PBE0-D3(BJ) on r²SCAN+rVV10 geometries gives the reaction Mg-O + HF → Mg-F + H-O of one molecule with one Mg-O bond in amorphous MgAl<sub>2</sub>O<sub>4</sub> network (at one 2.2 Å bond picked as typical, with the attacked Mg bonded to 5 O, and the leaving O to 2 Al and 2 Mg at angles of 90°, 95° and 106° to the bond) (remark: a learned potential made the glass; the molecule falls apart with no barrier) a computed zone-centre energy gap of the cell at the product geometry of 6.04 eV.

PBE0-D3(BJ) on r²SCAN+rVV10 geometries predicts that the reaction Si-C + H2S → Si-SH + H-C of one molecule with one Si-C bond in non-crystalline SiC hydrogenated to 42 at.% H (cell formula Si<sub>40</sub>C<sub>44</sub>H<sub>60</sub>) (at one 1.9 Å bond picked for a low transition state, with the attacked Si bonded to 4 C, and the leaving C to 4 Si at angles of 86°, 121° and 122° to the bond) (remark: the glass is a bond-switching model) has a computed electronic gap of the cell at k = 0 before the gas molecule enters of 4.32 eV, a computed supercell band gap at Γ with the unreacted molecule nearby of 4.27 eV, a computed HOMO–LUMO gap of the transition-state cell at Γ of 4.26 eV and a computed zone-centre energy gap of the cell at the product geometry of 4.18 eV.